According to DFT-LDA, the (100) surface of TiCoNi2Si2 in P21/m (11.4 Å film) has a work function Φ of 4.83 eV.
According to v2-sregTM, the ordered Zr0.5Ti0.5MoC2 (010) surface in C2/m (t_film = 7.7 Å) has a work function Φ of 3.81 eV.
According to DFT (PBEsol), the TaTi2Si3 (100) surface in P2/m (t_film = 5.6 Å) has a work function Φ of 3.59 eV.
At the r2SCAN+SOC level, the Ba6Mg2In (100) surface in Fmmm (t_film = 12.1 Å) shows a work function Φ of 2.49 eV.
According to DFT-LDA, the NbNi2 (001) surface in I4/mmm (t_film = 11.7 Å) has a work function Φ of 5.36 eV.
According to HSE06 hybrid DFT, the Y3AsS2 (10-10) surface in P-3m1 (t_film = 10.2 Å) has a work function Φ of 3.41 eV.
At the DFT (PBEsol) level, the Zr2PdAl2 (100) surface in P4/mbm (t_film = 19.4 Å) shows a work function Φ of 3.58 eV.
At the DFT (PBEsol) level, the Zn6InGa8 (0001) surface in R-3 (t_film = 9.4 Å) shows a work function Φ of 4.10 eV.
At the r2SCAN meta-GGA level, the (001) surface of Al (aluminium) (t_film = 12.0 Å) shows a work function Φ of 4.32 eV. Experimentally, the (001) surface of Al (Fm-3m) has a work function of 4.41 eV (fcc, (001) face).
At the HISS level, a sheet of HfVSe3Te in Cm (layer count 2) (remark: doubtful: this k-mesh is coarse for a metal) shows a work function Φ of 6.09 eV.
At the TM level, the (100) surface of Zr3Ta2C5 in C2/m (18.7 Å film) shows a work function Φ of 4.60 eV.
According to r2SCAN+D3(BJ)-ATM, the ScAuIn (10-10) surface in P6_3/mmc (t_film = 12.4 Å) has a work function Φ of 3.06 eV.
At the TM level, the (001) surface of Ti2Mo in I4/mmm (18.9 Å film) shows a work function Φ of 3.56 eV.
According to DFT (PBEsol), the ScZr2Co (110) surface in Pnma (t_film = 7.6 Å) has a work function Φ of 3.90 eV.
At the DFT (PBEsol) level, a neutral sulfur-site vacancy (site 2 of 3) in a sheet of MnNb2S6 (supercell size: 27 atoms) (remark: not the ground state; doubtful) shows a work function Φ of 5.58 eV.
At the DFT (PBEsol) level, the NbAu2 (11-20) surface in P6/mmm (t_film = 6.9 Å) shows a work function Φ of 5.17 eV.
At the r2SCAN+D3(BJ)-ATM level, the MgY2 (001) surface in Cmcm (t_film = 10.8 Å) shows a work function Φ of 3.47 eV.
At the HSE06 hybrid DFT level, the (110) surface of RhZnSn in F-43m (10.7 Å film) shows a work function Φ of 4.37 eV.
According to r2SCAN meta-GGA, the Ti6Ir5 (010) surface in Cmmm (t_film = 19.0 Å) has a work function Φ of 4.34 eV.
At the DFT-LDA level, the Ti3B3N (001) surface in Cmcm (t_film = 7.5 Å) shows a work function Φ of 4.11 eV.
According to r2SCAN meta-GGA, the Pd7Al3 (110) surface in C2/m (t_film = 11.6 Å) has a work function Φ of 4.58 eV.
According to DFT (PBEsol), the BaY4In5 (110) surface in P4/mmm (t_film = 8.0 Å) has a work function Φ of 3.57 eV.
At the r2SCAN+SOC level, the (100) surface of SrCuIn3 in I4mm (6.7 Å film) shows a work function Φ of 3.74 eV.
At the DFT (PBEsol) level, the Nb2W6Mo3 (110) surface in C2/m (t_film = 13.2 Å) shows a work function Φ of 4.44 eV.